First-principles data

* LaYMn₄Si₄ (Cmmm, No. 65): PBEsol energy of formation -0.6 eV/atom
* Ag₂InF₅ (Cmcm, No. 63): PBEsol energy of formation -1.7 eV/atom
* benzonitrile (C₇H₅N) (Pc, No. 7): LDA (remark: doubtful: it includes the strain energy of another functional's geometry) energy of formation 0.2 eV/atom
* B₄NP₂Sb (Pmm2, No. 25): HSE06 (remark: doubtful: it includes the strain energy of another functional's geometry) energy of formation 0.1 eV/atom